DFT results

With PET-OMat-S (machine-learned potential), we obtain for NbCrMo6 [P4/mmm] an isotropic shear modulus μ (Hill approximation) of 97.97 GPa, an isotropic Young's modulus in the Voigt–Reuss–Hill (VRH) scheme of 257.8 GPa, an elastic modulus C11 of 357.0 GPa, an elastic modulus C12 of 193.4 GPa, an elastic modulus C13 of 149.2 GPa and an elastic modulus C33 of 403.4 GPa. Calculations on KTlO [C2/m] (-0.8% uniaxial strain along [100]) with HSE yield a theoretical smallest direct gap of 2.583 eV. With HSE, we obtain for TlNiAlF6 [P312] (biaxially strained by +3.6% in the (0001) plane, cell otherwise fixed) a magnetic moment of 0.22 μB/atom. Calculations on V2PdLi [P4/mmm] with PET-OMat-S (machine-learned potential) (remark: without LO-TO splitting) yield a maximum zone-center phonon frequency (no LO-TO splitting) of 477 cm-1. Calculations on Hg5SnSTeSe4 [Cm] with optB86b-vdW yield an electronic density of states near the Fermi level (within about 0.4 eV) of 0.297 states/eV per atom. With SG4, we obtain for Cs2UO4 (cesium uranate) [Cmmm] (uniaxial strain ε = +3% along [100]) an average volume per atom of 26.7 Å3/atom. Calculations on C4H4S2 [P21] with HSE06+D3 yield a ρ_calc of 1.277 g/cm^3, an avg. NN distance r_NN of 1.254 angstrom, a unit-cell edge length a of 4.313 angstrom, a unit-cell edge length b of 8.768 angstrom, a length of lattice vector c of 8.186 angstrom and a lattice parameter β (conventional cell) of 102.5 °. With LDA, we obtain for BF2 [P21/c] (under 1 GPa pressure) a theoretical band gap E_g of 4.62 eV.